DFT results

At the r2SCAN on r2SCAN+rVV10 geometries level, a surface O atom (bonded to 3 Hf, and to Sn of the adsorbate; 0.5 Å below the adsorbate-free surface's top heavy atom) beside the adsorbed product of the step Sn(NMe2)4 → Sn(NMe2)3* + NMe2* on bare monoclinic-phase HfO2 (-111) substrate (adsorbed at a surface density of 0.76 × 10¹⁴ per cm²) (remark: the product may have lower forms) shows a Bader atomic charge q(O) in the electronic ground state of -1.37 e and a net Bader charge of the core-ionized oxygen atom, core-hole charge included of -0.84 e. According to r2SCAN, F on O's site next to Sc on Zr's site in monoclinic ZrO2 (P21/c) (charge 0, on the O site with 3 Zr at 2.05 to 2.16 Å) has a partial charge q from Bader analysis of one O atom 2.2 Å away from the defect center, the lower in signed value of 2 types there of -1.35 e, an O Bader charge averaged over 2 atoms of the type with the higher signed value among 2 types 2.2 Å from the defect center of -1.29 e, a Bader effective charge of an individual O atom at a distance of 2.6 Å from the defect center of -1.36 e, a Bader effective charge of an individual O atom at a distance of 2.8 Å from the defect center of -1.35 e, a Bader effective charge of an individual Zr atom at a distance of 2.8 Å from the defect center of 2.67 e and a Bader effective charge of an individual Zr atom at a distance of 3.1 Å from the defect center of 2.66 e. According to r2SCAN, a nearest-neighbor Ga_Hf–La_Hf pair in HZO (Pc, no. 7) (ferroelectric orthorhombic phase with alternating (001) planes of Hf and Zr, q = -2) has a Bader effective charge of an individual O atom at a distance of 3.4 Å from the defect center of -1.32 e, a Bader effective charge of an individual O atom at a distance of 3.5 Å from the defect center of -1.30 e, a Bader effective charge of an individual O atom at a distance of 3.6 Å from the defect center of -1.32 e, a Bader effective charge of an individual O atom at a distance of 3.8 Å from the defect center of -1.33 e, a Bader effective charge of an individual Hf atom at a distance of 4.0 Å from the defect center of 2.65 e and a Bader effective charge of an individual O atom at a distance of 4.0 Å from the defect center of -1.32 e.